| Crystal | Symmetry | Case | Functional | Remark | Result | experiment |
|---|---|---|---|---|---|---|
| CuGaGe | P4/nmm | - | PET-MAD-S 1.6 (machine-learned potential) | - | wavenumber of the lowest-lying optical phonon at the Brillouin zone centre (negative if imaginary) 75.88 cm-1 | - |
| In5P2As2Sb | R3m | - | PET-MAD-S 1.6 (machine-learned potential) | - | wavenumber of the lowest-lying optical phonon at the Brillouin zone centre (negative if imaginary) 30.47 cm-1 | - |
| orthorhombic CdAlNO | Pmc2_1, no. 26 | using the ZnAlNO cell parameters | r2SCAN | - | wavenumber of the lowest-lying optical phonon at the Brillouin zone centre (negative if imaginary) 73.83 cm-1; mean electronic dielectric constant ε_∞ 4.470; zero-frequency electronic refractive index (directional average) 2.114 | - |
| trigonal NiCu3In2 | P-3m1, no. 164 | - | r2SCAN | - | wavenumber of the lowest-lying optical phonon at the Brillouin zone centre (negative if imaginary) 77.21 cm-1 | - |
| ω-Ti | - | uniaxial strain ∥ [1-100]: -2.4% | HSE06 | - | wavenumber of the lowest-lying optical phonon at the Brillouin zone centre (negative if imaginary) 113.2 cm-1 | - |
| orthorhombic GeHfO4 | Cmmm, no. 65 | - | r2SCAN | - | wavenumber of the lowest-lying optical phonon at the Brillouin zone centre (negative if imaginary) 138.2 cm-1 | - |
| Zr2Sn2PtS10 | P-3m1 | at 1 GPa | HSE06+D3(BJ) | - | wavenumber of the lowest-lying optical phonon at the Brillouin zone centre (negative if imaginary) 21.81 cm-1 | - |
| trigonal TiSnPtSe6 | P3m1, no. 156 | - | r2SCAN+D3(BJ) | - | wavenumber of the lowest-lying optical phonon at the Brillouin zone centre (negative if imaginary) 19.83 cm-1 | - |
| Na2SrGeBr6 | R3 | - | PBEsol | - | wavenumber of the lowest-lying optical phonon at the Brillouin zone centre (negative if imaginary) 45.04 cm-1; mean electronic dielectric constant ε_∞ 3.740; zero-frequency electronic refractive index (directional average) 1.934; optical birefringence (extraordinary minus ordinary) 0.010 | - |
| rhombohedral BeCd2ZnS4 | R3m, no. 160 | - | r2SCAN | - | wavenumber of the lowest-lying optical phonon at the Brillouin zone centre (negative if imaginary) 32.27 cm-1; average κ_L at 300 K 3.000 W m⁻¹ K⁻¹; in-plane (⊥ c) lattice thermal conductivity at 300 K 3.479 W m⁻¹ K⁻¹; average lattice thermal conductivity of the isotopically pure crystal at 300 K 3.074 W m⁻¹ K⁻¹ | - |
| tetragonal BiAlO2S | P4mm, no. 99 | - | BLYP | - | wavenumber of the lowest-lying optical phonon at the Brillouin zone centre (negative if imaginary) 120.5 cm-1 | - |
| tetragonal V3S2 | I4/mmm, no. 139 | external pressure of 6 GPa | HSE06+D3(BJ) | - | wavenumber of the lowest-lying optical phonon at the Brillouin zone centre (negative if imaginary) 137.5 cm-1 | - |
| trigonal In3Al2GaSb6 | P31m, no. 157 | +1.5% equibiaxial strain in (0001), other strain components zero | r2SCAN | - | wavenumber of the lowest-lying optical phonon at the Brillouin zone centre (negative if imaginary) 39.79 cm-1 | - |
| RbCrS2 | R3m | -2% biaxial strain in the (10-10) plane | r2SCAN | - | wavenumber of the lowest-lying optical phonon at the Brillouin zone centre (negative if imaginary) 92.15 cm-1 | - |
| rhombohedral PbGe3 | R3m, no. 160 | using the SnGe3 cell parameters | r2SCAN | - | wavenumber of the lowest-lying optical phonon at the Brillouin zone centre (negative if imaginary) 25.15 cm-1 | - |
| wurtzite MgTe | P63mc | at 1 GPa | PBEsol | - | wavenumber of the lowest-lying optical phonon at the Brillouin zone centre (negative if imaginary) 33.81 cm-1; average κ_L at 300 K 6.182 W m⁻¹ K⁻¹; in-plane (⊥ c) lattice thermal conductivity at 300 K 5.841 W m⁻¹ K⁻¹; c-axis κ_lat at 300 K 6.863 W m⁻¹ K⁻¹; average lattice thermal conductivity of the isotopically pure crystal at 300 K 6.340 W m⁻¹ K⁻¹ | - |
| MoCo2 | Cmcm | at 15 GPa | r2SCAN | - | wavenumber of the lowest-lying optical phonon at the Brillouin zone centre (negative if imaginary) 133.0 cm-1 | - |
| rhombohedral CdTl4P4S | R3m, no. 160 | external pressure of 0.5 GPa | r2SCAN | - | wavenumber of the lowest-lying optical phonon at the Brillouin zone centre (negative if imaginary) 25.11 cm-1 | - |
| rhombohedral Sc3C2 | R-3m, no. 166 | - | r2SCAN | - | wavenumber of the lowest-lying optical phonon at the Brillouin zone centre (negative if imaginary) 128.1 cm-1 | - |
| monoclinic Ga2ZnSnN4 | Pm, no. 6 | - | PBEsol | - | wavenumber of the lowest-lying optical phonon at the Brillouin zone centre (negative if imaginary) 101.7 cm-1 | - |
| monoclinic BaSr5SSe3Te2 | Cm, no. 8 | uniaxial strain ∥ [100]: -0.8% | SevenNet-0 (machine-learned potential) | - | wavenumber of the lowest-lying optical phonon at the Brillouin zone centre (negative if imaginary) 41.47 cm-1 | - |
| orthorhombic LaSc2AlN4 | Pmmm, no. 47 | - | PBEsol | - | wavenumber of the lowest-lying optical phonon at the Brillouin zone centre (negative if imaginary) -296.6 cm-1 | - |
| monoclinic GaAl3N3As | Cm, no. 8 | - | PBEsol | - | wavenumber of the lowest-lying optical phonon at the Brillouin zone centre (negative if imaginary) 100.1 cm-1 | - |
| rhombohedral BaSrRhGe | R3m, no. 160 | - | PBEsol | - | wavenumber of the lowest-lying optical phonon at the Brillouin zone centre (negative if imaginary) 58.81 cm-1; ab-plane electron-phonon resistivity at 300 K 68.28 μΩ cm; ρ_c (phonon-limited, 300 K) 651.0 μΩ cm; electron-phonon coupling parameter 0.688; electronic MFP λ_e (T = 300 K) 2.048 nm | - |
| Sr3Si5 | P-62m | - | PET-OMAD-S (machine-learned potential) | - | wavenumber of the lowest-lying optical phonon at the Brillouin zone centre (negative if imaginary) 106.9 cm-1 | - |
| tetragonal BaPdSiGe2 | I4mm, no. 107 | biaxially strained by +3% in the (100) plane | HSE06 | - | wavenumber of the lowest-lying optical phonon at the Brillouin zone centre (negative if imaginary) 94.29 cm-1 | - |
| hexagonal Mg3Y3AgSi2 | P-62m, no. 189 | - | PBEsol | - | wavenumber of the lowest-lying optical phonon at the Brillouin zone centre (negative if imaginary) 111.7 cm-1 | - |
| thortveitite (Sc2Si2O7) | C2/m, no. 12 | biaxially strained by +2.4% in the (001) plane | PBEsol | - | wavenumber of the lowest-lying optical phonon at the Brillouin zone centre (negative if imaginary) 133.6 cm-1; mean electronic dielectric constant ε_∞ 3.613; zero-frequency electronic refractive index (directional average) 1.901 | unstrained Sc2Si2O7 (thortveitite, C2/m): refractive index 1.793 (single crystal, at 589 nm, middle principal value) |
| orthorhombic Cs4Na2Li2TeSe3 | Fmm2, no. 42 | - | B3LYP | - | wavenumber of the lowest-lying optical phonon at the Brillouin zone centre (negative if imaginary) -37.31 cm-1 | - |
| tetragonal KTlH2Cl4 | I422, no. 97 | - | PET-MAD-S 1.6 (machine-learned potential) | - | wavenumber of the lowest-lying optical phonon at the Brillouin zone centre (negative if imaginary) 38.64 cm-1 | - |
| tetragonal TiMnPt2 | I4/mmm, no. 139 | - | HSE06 | - | wavenumber of the lowest-lying optical phonon at the Brillouin zone centre (negative if imaginary) 89.60 cm-1 | - |
| tetragonal Mn2Pt3 | I4/mmm, no. 139 | - | PBEsol | not the ground state | wavenumber of the lowest-lying optical phonon at the Brillouin zone centre (negative if imaginary) 71.25 cm-1 | - |